Computed values

formula	space group	theory	remark	energy of mixing ΔE<sub>mix</sub> (reference states: SnPb<sub>5</sub>Si<sub>2</sub> and SnPb<sub>5</sub>C<sub>2</sub>, both in space group I-4) [meV/atom]
SnPb<sub>5</sub>SiC	I-4, No. 82	PBEsol	doubtful: the cell and its end members may not have kept one structure	8.222